First-principles data

1. perovskite BaZrO3 with 1 Ga for Zr and 1 Ta for Zr in 8 formula units, lowest arrangement found, stress-free, space group P4/m: r²SCAN+rVV10 (remark: not checked against measurements; its symmetry isn't settled) mean gallium–ligand distance 2.055 Å, shortest bond distance involving gallium 2.038 Å, effective coordination number of Ga 6, maximum displacement d_max of Ga from its ideal site 0.00 Å, maximum displacement d_max of O from its ideal site 0.08 Å
2. an extra Ge atom in amorphous SiO2 with one OH group to six Si, charge +1, Fermi level at mid-gap, mean over cells' lowest sites: PBEsol on r²SCAN geometries (remark: not checked against measurements; the glass is a bond-switching model) E_sol (ref. bulk Ge) 2.48 eV, solution energy relative to a free germanium atom -1.67 eV
3. COOH* on cod-precovered Ru(0001) (1.3 cod/nm²), 1.59 nm² cell, cod: 1,5-cyclooctadiene: rev-vdW-DF2 (remark: this method missed its lab check on clean surfaces) formation energy (gas-phase references: H₂O, CH₄, H₂) 0.88 eV
4. amorphous 2:3:1 indium-gallium-zinc oxide, O atom (bonded to 3 Ga; 3.09 Å from the defect) at an O vacancy (charge 0; the missing O was bonded to 1 In and 2 Ga; nearest metals Ga at 1.6 Å, Ga at 1.6 Å, In at 2.3 Å, Ga at 3.5 Å and Ga at 3.8 Å): r2SCAN (remark: such values missed their lab check; a learned potential made the glass) ¹⁷O QCC (C_Q) 5.75 MHz, quadrupolar asymmetry 0.10
5. SiO2 on 4H-SiC(1-100), O atom (bonded to 1 C at 1.18 Å; bonded to the added C; 2.0 Å into the amorphous SiO2 from the interface) at interstitial C (charge -1; spin moment 1 μB; 1.1 Å into the amorphous SiO2 from the interface) in a stack: r²SCAN ΔSCF on HSE06 geometries (remark: atoms' shifts narrowly missed their lab check; one small model of the interface; the mean of any spin-split line; includes a wider rearrangement of the stack; atoms move off their sites) O 1s BE shift (reference: mean peak position inside the amorphous SiO₂, defect absent) -0.70 eV
6. anatase (titanium(IV) oxide), substitutional Zn impurity at the Ti site (ZnTi), defect charge of 0: r2SCAN (remark: such values missed their lab check; metastable, as the same atoms form a lower defect) initial-state O 1s core-level shift ΔEB with respect to the perfect crystal for the atom at 1.9 Å from the defect centre -0.25 eV, initial-state contribution to the O 1s XPS binding-energy shift from the pristine crystal, averaged over 2 atoms 2.0 Å from the defect centre -0.17 eV, initial-state O 1s core-level shift ΔEB with respect to the perfect crystal for the atom at 2.1 Å from the defect centre -0.07 eV, initial-state O 1s core-level shift ΔEB with respect to the perfect crystal for the atom at 2.2 Å from the defect centre -0.38 eV, initial-state O 1s core-level shift ΔEB with respect to the perfect crystal for the atom at 2.6 Å from the defect centre 2.20 eV, initial-state contribution to the O 1s XPS binding-energy shift from the pristine crystal, averaged over 2 atoms 3.8 Å from the defect centre -0.01 eV
7. reaction Mo((CH3)3CN)2Cl2* → Mo(CH3C(CH2)(CH3)N)((CH3)3CN)Cl2* + H* on Mo(110) precovered with 9.1 CO per nm², 1.75 nm² of surface per periodic cell: rev-vdW-DF2 (remark: the surface itself rearranges; the layer rearranges into a higher form than its reference, and a lower one may exist) r(C···H) of the scissile bond in the transition structure 1.50 Å, magnitude of the TS imaginary frequency with the slab atoms held fixed 1085 cm⁻¹, net Bader charge of the adsorbate at the transition state -1.44 e, ΔE_ZPE‡ for the forward reaction -0.18 eV
8. elemental silicon-I, Ag on a lattice site (AgSi), charge +1, spin 1, about Cs symmetry, nucleus: Si with 4 Si at 2.35 to 2.36 Å, 6.79 Å from the atom with the most spin, mean of 5 alike: DD-PBE0 on HSE06 geometries (remark: the ground state is unsure) Voronoi spin population of the atom 0.032 electrons
9. α-cristobalite SiO₂(101) surface with 4.9 single silanol groups per nm², band of the Si-O stretch of OH bonded to Si (mixed with the bend of OH bonded to Si; motion of the slab's own bonds; the lower in wavenumber of 2 such; one mode per cell) at the reacting site after the step Zr-O-H* + HfCl4 → Zr-O-HfCl3* + HCl (earlier: ZrCl4 binds at O-H and loses Cl as HCl, then H2O replaces the grafted group's Cl with OH, releasing HCl (three times)), cell covering 1.6 square nanometres: r²SCAN+rVV10 (remark: the product may have lower forms) average length of the stretching bonds 1.627 Å, Cartesian interatomic force constant along the bond 26.4 eV/Å², relative weight of the specified vibration in the band 45 %
10. 4H-polytype SiC(0001) with every topmost Si atom bearing one OH, ordered monolayer of the aminosilane C6H17NSi (O-H* + R-SiMe2(NMe2) → O-SiMe2R* + HNMe2, R = ethyl): rev-vdW-DF2 (remark: not checked against measurements; on the hexagonally stacked one of this polytype's two terraces; a small difference, which magnifies errors) energy change per molecule added on taking the packing density from 2.04 to 2.44 per nm² (negative if energy is released) 1.1 eV, energy change per molecule added on taking the packing density from 2.44 to 3.05 per nm² (negative if energy is released) -1.3 eV
11. GeSe with an amorphous structure, reaction Ge-Se + NH3 → Ge-NH2 + H-Se of one molecule with one Ge-Se bond, one bond chosen as representative, 2.4 Å long, coordination 4 Se at the attacked Ge and 2 Ge at the leaving Se, angle at that Se 98°: r²SCAN+rVV10 (remark: this method missed its lab check on reaction energies; a learned potential made the glass) reaction free energy (25 °C, 1 bar of each gas) 1.66 eV, reaction free energy (400 °C, 1 bar of each gas) 2.24 eV, reaction free energy (900 °C, 1 bar of each gas) 2.94 eV
12. adsorbed O₂ on clean ZrN(100), molecularly adsorbed at 0.73 per nm²: r²SCAN+rVV10 (remark: the program warned about an electronic state) E_def(surface) 0.93 eV, E(adsorbate in adsorbed geometry) − E(relaxed free adsorbate) 1.23 eV, ΔE_int of the deformed adsorbate and slab -6.26 eV, nonlocal correlation contribution to the adsorption energy (dispersion) -0.10 eV, change in zero-point vibrational energy on adsorption 0.05 eV, highest harmonic wavenumber of the adsorbate 909 cm⁻¹
13. Mn diffusion along the coincidence interface of Ru(0001) with β-Si3N4(0001), lattices matched 25:3 by surface cells, in-plane rotation 30°, Si₃N₄ lattice strained to fit by 2.6% and 2.6%: r2SCAN (remark: this method missed its lab check; an idealized interface) ΔE_sub of Mn relative to the most stable Mn state there 0.00 eV, energy of the Mn_Ru–V_Ru pair relative to the most stable Mn state there 0.92 eV, energy of interstitial or interstitialcy Mn above the most favourable Mn configuration there 0.45 eV
14. amorphous Si2N2O with 1.7 NH2, 3.4 OH and 3.4 NH per nm², etch step (*NH)2(*O)SiF + HCl(g) → (*NH)2SiClF + *OH (HCl breaking the Si-O back bond), at the Si that starts bonded to F at 1.59, O at 1.64, N at 1.69 and N at 1.71 Å, whose 1.64 Å bond breaks, 1.18 nm² cell: r²SCAN+rVV10 (remark: its edge-sharing tetrahedra may be unusually reactive; one patch of a glass that a learned potential made; one site of one small amorphous model; the surface is metastable, as it has a lower form) calculated bandgap of the thin slab with surface states in the adsorbed-product configuration 4.46 eV
15. amorphous 1:4:1 indium-gallium-zinc oxide, Ga atom (bonded to 4 O at 1.81 to 1.86 Å), melt-quench model no. 4, without defects: LAK on r²SCAN geometries (remark: such values missed their lab check; a learned potential made the glass) C_Q(⁷¹Ga) -14.9 MHz
16. reaction Ni(acac)* + H* → Ni* + Hacac* on Al-terminated NiAl(100), Hacac: acetylacetone (enol), acac: acetylacetonate: optB88-vdW//rev-vdW-DF2 (remark: this method puts whole depositions too far uphill) reaction energy with each species adsorbed separately 0.49 eV
17. amorphous indium-gallium oxide (1:2 In:Ga), Ga atom (bonded to 5 O; 3.41 Å from the defect) at interstitial H (charge -1; as H on metal; nearest metals Ga at 1.7 Å, In at 1.9 Å, In at 2.4 Å, Ga at 2.9 Å and Ga at 3.4 Å): HSE06 on r²SCAN geometries (remark: such values missed their lab check; a learned potential made the glass; usually not the lowest form at this charge) C_Q(⁷¹Ga) 17.6 MHz
18. CH₃ adsorbate on Ni₂Al₃(10-11), Al-terminated: rev-vdW-DF2 (remark: this method missed its lab check) adsorption energy, with more negative values meaning stronger binding -2.63 eV, energy of formation from CH₄(g) and H₂(g) -0.17 eV
19. cubic indium monophosphide [#216], interstitial N atom (Nᵢ): HSE06 shortest N–P separation, defect charge +2 1.63 Å
20. gas-phase dissociative electron attachment e⁻ + GeCl2(NMe2) → GeCl2 + NMe2⁻: CCSD(T)//ωB97X-D3(BJ) (remark: not checked against measurements) thermodynamic threshold (T = 0 K) 0.78 eV
21. amorphous In-Ga-Zn oxide (In:Ga:Zn = 3:2:1), Ga atom (bonded to 5 O; to 6 O without the defect; 3.68 Å from the defect) at interstitial H (charge -1; as H on metal; nearest metals Ga at 1.7 Å, In at 2.1 Å, In at 2.1 Å, In at 2.9 Å and Ga at 3.2 Å): LAK on r²SCAN geometries (remark: such values missed their lab check; a learned potential made the glass; usually not the lowest form at this charge) C_Q(⁷¹Ga) -17.7 MHz
22. oxygen vacancy near the a-SiO₂/a-InGaZnO₄ interface, 0.8 Å into the amorphous InGaZnO4 from interface 1, total charge +2, reaction: among the atoms of H in the O vacancy + H on a nearby anion, a step that breaks Zn-O, Zn-O, O-H and Si-H and forms Ga-O, Zn-O, Zn-O, O-H and Si-H: r²SCAN + harmonic transition-state theory (remark: one path at one site in one model; a more direct path may be much lower; an end point may not be fully relaxed; only one step of a longer route, starting from an intermediate; the reactants have a lower arrangement; only H's modes are counted; no tunnelling; not checked against measurements) hydrogen-to-deuterium isotope effect on the forward reaction rate at 125 °C 2.9, hydrogen-to-deuterium isotope effect on the forward reaction rate at 400 °C 1.8
23. RuSi [Pm-3m]: PBEsol on r²SCAN geometries formation energy from the elements -0.71 eV per atom [measured: RuSi (phase not stated): formation enthalpy = -84.5 kJ/mol (298 K)]
24. amorphous indium-gallium oxide (2:1 In:Ga), 12 O atoms (those within 4 Å of the defect) at an O vacancy (charge 0; the missing O was bonded to 3 In; nearest metals In at 1.6 Å, In at 1.9 Å, In at 2.3 Å, In at 3.3 Å and In at 3.5 Å): r2SCAN (remark: not checked against measurements; a learned potential made the glass) mean initial-state chemical shift in O 1s binding energy with respect to the same sites in the defect-free host 0.03 eV
25. (100) surface of HfF₄, ligand transfer F* + SiI4 → I* + SiFI3, which hands I to a top Hf atom (originally bonded to 6 F), simulation cell with a 1.52 nm² cross-section parallel to the surface: RPBE//r²SCAN+rVV10 (remark: not checked against measurements; the product has a lower form) overall reaction energy, separated reactants to separated products 0.56 eV, energy to desorb the gaseous product -0.30 eV
26. monoclinic ZrO2 [P21/c], F on O's site next to Hf on Zr's site, charge 0, spin 1/2, on the O site with 3 Zr at a mean 2.09 Å, about C1 symmetry, nucleus: Zr with 6 O at 2.12 to 2.26 Å and 1 F at 2.23 Å, with the most spin: r²SCAN on HSE06 geometries (remark: hardly checked against measurements for such a metal; much of the isotropic part may be the PAW potential's error; the isotropic part is numerically unsure by about 3 MHz; the orbital term is left out, and may be large; the isotropic part lacks core polarization; in a test radical the isotropic part was over 25% off the all-electron value) ⁹¹Zr isotropic hyperfine coupling constant 67.0 MHz
27. clean α-Al₂O₃(1-102) surface, ordered monolayer of the carboxylic acid C9H18O2 (R-COOH → RCOO* + H*, R = octyl, H* on a surface anion): BEEF-vdW on rev-vdW-DF2 geometries (remark: not checked against measurements; a small difference, which magnifies errors) energy change per molecule added on taking the packing density from 2.74 to 4.11 per nm² (negative if energy is released) -3.2 eV
28. amorphous indium-zinc oxide (1:5 In:Zn), O atom (bonded to 4 Zn at 1.91 to 2.24 Å), melt-quench model no. 4, without defects: LAK on r²SCAN geometries (remark: such values missed their lab check; a learned potential made the glass) ¹⁷O QCC (C_Q) 3.54 MHz
29. hexagonal lanthanum sesquioxide [#164], Pd hopping between interstitial positions, path: the lowest for long-range travel within one plane, charge 0: PBEsol (remark: a rival form or path lies close; not checked against measurements) lowest principal value of the elastic dipole difference, saddle point minus orientation-averaged ground state (positive = expansive) -4.3 eV, middle principal value of the elastic dipole difference between the transition state and the orientational average of the ground state, positive for expansion -4.1 eV, largest eigenvalue of ΔPij = Pij(saddle) − ⟨Pij(ground state)⟩ averaged over orientations (positive for lattice expansion) -0.2 eV
30. bixbyite yttrium sesquioxide, Zr-Ca pair (ZrY–CaY), ground-state configuration in each charge state: r2SCAN (remark: not checked against measurements) acceptor ionization energy (0/−1) 4.62 eV, dε(0/-1)/dP, referenced to the VBM 17 meV/GPa, shift per unit pressure of the (0/-1) trap depth measured from the conduction band edge, EC − ET 10 meV/GPa
31. an O vacancy with added F near the interface of Si4O5N2 on Si(001), 0.6 Å into the amorphous Si4O5N2 from interface 1: HISS (remark: one site in one model; the same calculation in HSE06 missed its lab check) +1/0 trap level above the silicon valence band edge 0.64 eV, 0/-1 trap level above the silicon valence band edge 0.88 eV
32. Zn_Al near the a-Al₂O₃/a-InGaZnO₄ interface, within a-Al₂O₃, 5.0 Å beyond interface 1, first shell of 5 O: r2SCAN (remark: one site in one model; not converged with the cell's size; the same calculation in HSE06 missed its lab check) effective U for charge state 0 1.03 eV